{"compound": "Al2SSe2", "space_group": "Cc", "system": "uniaxial [001] strain of +1%, laterally clamped", "method": "GLLB-SC", "calculated band gap [eV]": 4.78}